DFT results

## orthorhombic ordered TiMo₀.₅W₀.₅Ge₂Si₂ (space group No. 21)
WC results
remark: doubtful: it includes the strain energy of another functional's geometry
mixing enthalpy with respect to F222 TiWGe₂Si₂ and F222 TiMoGe₂Si₂: -0.305 meV per atom